Computed values

When LuNbN2 (P63/mmc) is calculated with r2SCAN, the hole mass (harmonic mean over directions) is 0.071 m_e, the shear modulus (Hill average) is 185.4 GPa, the Young's modulus (Hill average) is 449.5 GPa, the elastic constant C11 is 495.4 GPa and the elastic constant C12 is 145.9 GPa.